Simulation summary

crystal & space group & case & theory & remark & result \\
\hline
Ba2Lu2O5 & Ima2 & at 300 K & r²SCAN & - & κ$_{lat}$ (a axis) 2.4 W m⁻¹ K⁻¹; LTC along the b-axis 2.5 W m⁻¹ K⁻¹; c-axis lattice thermal conductivity 2.6 W m⁻¹ K⁻¹ \\
double perovskite Ba2MgUO6 & - & - & r²SCAN & has imaginary modes & ε(0) 18.3 \\